With r²SCAN, we obtain for a (100)-oriented surface of Pt5Sn (space group C2/m, No. 12) (slab thickness = 16.7 Å) a surface energy of 1.84 J m⁻².